Computed values

| Crystal | Space group | Case | Functional | Remark | Result |
|---|---|---|---|---|---|
| WMoTe4 | P-6m2 | - | PBE+D3(BJ) | doubtful | hole mass (harmonic mean over directions) 1.389 m_e |
| ZnSn3O4 | P4mm | - | LDA | - | hole mass (harmonic mean over directions) 0.858 m_e |
| Ga5AlN6 | R3 | -0.8% biaxial strain in the (0001) plane | r2SCAN+rVV10 | - | hole mass (harmonic mean over directions) 0.559 m_e; energy relative to the unstrained cell 2.191 meV/atom; mean in-plane stress, positive in tension -3.750 GPa |
| ScHO2 | Cmc2_1 | pressure: 4 GPa | rev-vdW-DF2 | doubtful | hole mass (harmonic mean over directions) 1.080 m_e |
| ScIn3O6 | R3 | under biaxial strain of +1.6% in the (0001) plane, other dimensions fixed | LAK | doubtful | hole mass (harmonic mean over directions) 2.268 m_e |
| NaBiPI | R3m | - | LDA | - | hole mass (harmonic mean over directions) 0.424 m_e |
| BaGa2HfO6 | I-42m | - | PBE | - | hole mass (harmonic mean over directions) 1.024 m_e |
| Sc3C2Br | P-3m1 | - | TASK | doubtful | hole mass (harmonic mean over directions) 0.785 m_e |